Calculated properties

At the PBE level, GaLaBaO4 in #107 (ε_[001] = +3%, uniaxial) (remark: without LO-TO splitting) shows a top optical phonon of 563 cm-1.